Formula, Case, Theory, Remark, Result
am-Al₂O₃ with a surface OH concentration of 7.2 per nm², "S atom (in F2S; bonded to 2 F, and to O of the surface) of reacted SF4 (split into F2OS (with O from the slab, with no bond to the surface), HF (with H from the slab, with no bond to the surface) and F (on Al)), surface coverage 0.90 nm⁻²", r2SCAN ΔSCF on r2SCAN+rVV10 geometries, "not checked against measurements; one small patch, and a learned potential made the glass; the surface is metastable, as it has a lower form; other products may be lower", "S 2p3/2 binding-energy shift excluding final-state relaxation, relative to S coordinated to 4 F in gaseous SF₄ -2.08 eV"
"Si0.5Ge0.5(100)-(2×1), with one H on each dimer atom", "S atom (in F4S, which has no bond to the surface; bonded to 4 F) of reacted SF6 (split into F4S (with no bond to the surface) and 2 × F (on Si)), coverage 0.82 per nm²", r2SCAN ΔSCF on r2SCAN+rVV10 geometries, not checked against measurements; one random arrangement of the alloy; other products may be lower, "S 2p3/2 binding-energy shift excluding final-state relaxation, relative to S coordinated to 6 F in gaseous SF₆ -3.32 eV"